crystal & symmetry & theory & average volume per atom [Å3/atom] \\
\hline
CuAu-I ordered In0.5Ga0.5As & P-4m2 & PBE+D3(BJ) & 26.1 \\